- MoF6 adsorbed on fluorinated bixbyite Y2O3(111), with 3.1 bridging F per nm², coverage 0.52 per nm², intact: r²SCAN+rVV10 (remark: partly dissociated, with a bond stretched by over 18%; a bond of the surface opens) minimum F-Y distance between adsorbate F and surface Y 2.32 Å, minimum Mo-O distance between adsorbate Mo and surface O 1.75 Å, maximum change in Mo–F bond length upon adsorption 0.407 Å